Computed values

r²SCAN run on ordered Rb2AlIn0.5Ga1.5 (space group Cm) finished: energy relative to the composition-weighted average of Rb4Al5In and Rb4InGa5 in their Imm2 forms = -20.41 meV per atom